First-principles data

Cd4Te3S (Pm-3m) by DFT-r2SCAN (remark: doubtful: the cell and its end members may not have kept one structure) -> energy of mixing from CdTe and CdS in the Fm-3m structure 67.55 meV/atom